Calculated properties

Sr₃Pt₄As₄ [Pmmm] | DFT (r2SCAN) | elastic constant (C44) 46.0 GPa | elastic constant (C55) 40.5 GPa | elastic constant (C66) 15.9 GPa
Hf₂Ni₂Si₃ [Cmcm] | DFT (r2SCAN) | elastic constant (C44) 99.7 GPa | elastic constant (C55) 133 GPa | elastic constant (C66) 93.8 GPa